Compound & System & Method & Remark & Result \\
\hline
amorphous InGaZnO4 & In atom (neighbours O at 2.09, 2.12, 2.14, 2.24, 2.28 and 2.60 Å; nearest metal Zn at 3.12 Å), sample 2, generated by quenching, no defect introduced & LAK ΔSCF on r2SCAN geometries & not checked against measurements; a learned potential made the glass & In 3d core-level binding energy shift relative to the In average in the defect-free film -0.23 eV \\
amorphous In2O3 & In atom (neighbours O at 2.09, 2.12, 2.14, 2.22, 2.33 and 2.34 Å; nearest metal In at 3.37 Å; 2.57 Å from the defect) at interstitial H (charge +1; as a hydroxyl; nearest metals In at 2.5 Å, In at 2.6 Å, In at 2.7 Å, In at 2.8 Å and In at 3.0 Å) & HSE06 ΔSCF on r2SCAN geometries & not checked against measurements; a learned potential made the glass; without the cell's charged background, about 0.2 eV higher per unit of positive charge & In 3d core-level binding energy shift relative to the In average in the defect-free film -0.04 eV \\
amorphous InGaO_x (In/Ga = 3/1) & In atom (with a share of the trapped electrons; neighbours O at 2.05, 2.12 and 2.13 Å; nearest metal In at 2.84 Å; 2.87 Å from the defect) at interstitial H (charge -1; as a hydroxyl; nearest metals In at 2.6 Å, In at 2.7 Å, In at 2.8 Å, In at 2.9 Å and In at 3.1 Å) & HSE06 ΔSCF on r2SCAN geometries & not checked against measurements; a learned potential made the glass; it may ionize in a larger cell; metals trap two of the electrons, and in HSE06 such forms are almost never as stable as charge +1; without the cell's charged background, about 0.2 eV higher per unit of positive charge & In 3d core-level binding energy shift relative to the In average in the defect-free film -0.63 eV \\
amorphous In-Ga-Zn-O (In:Ga:Zn = 3:1:2) & In atom (neighbours O at 2.06, 2.06, 2.11 and 2.14 Å; nearest metal Zn at 3.19 Å; 2.31 Å from the defect) at an O vacancy (charge +2; the missing O was bonded to 2 In and 1 Ga; nearest metals In at 2.3 Å, In at 2.4 Å, Ga at 2.6 Å, Zn at 3.4 Å and Ga at 3.5 Å) & r2SCAN ΔSCF & not checked against measurements; a learned potential made the glass; without the cell's charged background, about 0.2 eV higher per unit of positive charge & In 3d core-level binding energy shift relative to the In average in the defect-free film 0.84 eV \\
amorphous In-Ga-Zn-O (In:Ga:Zn = 4:2:3) & In atom (neighbours O at 2.05, 2.05, 2.06 and 2.16 Å; nearest metal Zn at 3.24 Å; 3.5 Å from the defect) at an O vacancy (charge +2; the missing O was bonded to 2 In, 1 Ga and 1 Zn; nearest metals Zn at 2.0 Å, In at 2.2 Å, Ga at 2.3 Å, In at 2.6 Å and Zn at 3.1 Å) & HSE06 ΔSCF on r2SCAN geometries & not checked against measurements; a learned potential made the glass; without the cell's charged background, about 0.2 eV higher per unit of positive charge & In 3d core-level binding energy shift relative to the In average in the defect-free film 0.78 eV \\
amorphous In-Ga-Zn-O (In:Ga:Zn = 2:1:1) & In atom (neighbours O at 2.04, 2.08, 2.10 and 2.34 Å; H at 1.88 Å; nearest metal Ga at 3.14 Å; 1.88 Å from the defect) at an O vacancy holding two H (charge +2; as one H on metal and a hydroxyl; the missing O was bonded to 4 In; nearest metals In at 2.0 Å, In at 2.3 Å, In at 2.4 Å, In at 2.7 Å and In at 3.6 Å) & HSE06 ΔSCF on r2SCAN geometries & not checked against measurements; a learned potential made the glass; without the cell's charged background, about 0.2 eV higher per unit of positive charge & In 3d core-level binding energy shift relative to the In average in the defect-free film 0.17 eV \\
amorphous In-Ga-Zn-O (In:Ga:Zn = 1:1:4) & metal with a share of the trapped electrons at interstitial H (charge -1; with two electrons trapped on metals) & LAK ΔSCF on r2SCAN geometries & not checked against measurements; a learned potential made the glass; without the cell's charged background, about 0.2 eV higher per unit of positive charge; some sites may ionize in a larger cell; some sites aren't minima in HSE06; some sites include a lasting rearrangement of the glass; most sites are probably less stable than at charge +1 & mean In 3d core-level binding-energy shift over 16 In sites (relative to the In mean in the defect-free film) -0.53 eV; lower end of the range of In 3d binding-energy shifts ΔE_b at 16 In sites (zero at the In mean of the film without defects) -0.84 eV; ΔBE(In 3d) relative to the In mean in the defect-free film (max of 16 In sites) -0.13 eV; mean shift in In 3d core-electron binding energy (ΔCEBE) across the 8 sites whose first coordination shell is 3 O, measured from the In average in the defect-free film -0.51 eV; mean shift in In 3d core-electron binding energy (ΔCEBE) across the 7 sites whose first coordination shell is 4 O, measured from the In average in the defect-free film -0.55 eV \\
amorphous In-Ga oxide (In:Ga = 1:1) & In atom (with a share of the trapped electrons; neighbours O at 2.10, 2.10 and 2.20 Å; nearest metal Ga at 2.60 Å; 2.92 Å from the defect) at interstitial H (charge -1; as a hydroxyl; nearest metals Ga at 2.5 Å, In at 2.6 Å, In at 2.8 Å, In at 2.9 Å and In at 3.0 Å) & LAK ΔSCF on r2SCAN geometries & not checked against measurements; a learned potential made the glass; metals trap two of the electrons, and in HSE06 such forms are almost never as stable as charge +1; includes a lasting rearrangement of the glass; without the cell's charged background, about 0.2 eV higher per unit of positive charge & In 3d core-level binding energy shift relative to the In average in the defect-free film -0.62 eV \\
amorphous In-Ga-Zn oxide (In:Ga:Zn = 10:1:1) & In atom (with a share of the trapped electrons; neighbours O at 2.19, 2.23, 2.27, 2.34 and 2.53 Å; nearest metal In at 2.77 Å; 3.47 Å from the defect) at interstitial H (charge -1; as a hydroxyl; nearest metals In at 2.5 Å, In at 2.6 Å, In at 2.8 Å, In at 2.8 Å and Zn at 3.4 Å) & r2SCAN ΔSCF & not checked against measurements; a learned potential made the glass; it may ionize in a larger cell; metals trap two of the electrons, and in HSE06 such forms are almost never as stable as charge +1; without the cell's charged background, about 0.2 eV higher per unit of positive charge & In 3d core-level binding energy shift relative to the In average in the defect-free film -0.38 eV \\
amorphous In-Ga-Zn-O (In:Ga:Zn = 5:1:3) & In atom (neighbours O at 2.05, 2.10, 2.10, 2.15 and 2.17 Å; nearest metal Ga at 3.00 Å), sample 3, generated by quenching, no defect introduced & r2SCAN ΔSCF & not checked against measurements; a learned potential made the glass & In 3d core-level binding energy shift relative to the In average in the defect-free film -0.16 eV \\
amorphous In-Ga-Zn-O (In:Ga:Zn = 4:1:1) & In atom (neighbours O at 2.09, 2.10, 2.12, 2.16 and 2.22 Å; nearest metal Zn at 3.12 Å; 2.29 Å from the defect) at an O vacancy (charge +2; the missing O was bonded to 4 In; nearest metals In at 2.3 Å, In at 2.3 Å, In at 2.5 Å, In at 2.6 Å and Ga at 3.7 Å) & r2SCAN ΔSCF & not checked against measurements; a learned potential made the glass; without the cell's charged background, about 0.2 eV higher per unit of positive charge & In 3d core-level binding energy shift relative to the In average in the defect-free film 0.43 eV \\
amorphous InZnO_x (In/Zn = 1/1) & In atom (neighbours O at 2.10, 2.21, 2.28, 2.37 and 2.45 Å; H at 1.84 Å; nearest metal In at 3.12 Å; 1.84 Å from the defect) at interstitial H (charge -1; as H on metal; nearest metals In at 1.8 Å, Zn at 1.9 Å, In at 2.5 Å, In at 2.8 Å and Zn at 2.8 Å) & r2SCAN ΔSCF & not checked against measurements; a learned potential made the glass; usually not the lowest form at this charge; without the cell's charged background, about 0.2 eV higher per unit of positive charge & In 3d core-level binding energy shift relative to the In average in the defect-free film 0.21 eV \\
amorphous In-Ga-Zn-O (In:Ga:Zn = 2:2:1) & In atom (with a share of the trapped electrons; neighbours O at 2.07, 2.12, 2.32 and 2.51 Å; nearest metal In at 2.74 Å; 2.64 Å from the defect) at interstitial H (charge -1; as a hydroxyl; nearest metals In at 2.6 Å, Ga at 2.7 Å, In at 2.8 Å, In at 2.9 Å and In at 2.9 Å) & LAK ΔSCF on r2SCAN geometries & not checked against measurements; a learned potential made the glass; the structure isn't a minimum in HSE06; metals trap two of the electrons, and in HSE06 such forms are almost never as stable as charge +1; includes a lasting rearrangement of the glass; without the cell's charged background, about 0.2 eV higher per unit of positive charge & In 3d core-level binding energy shift relative to the In average in the defect-free film -0.57 eV \\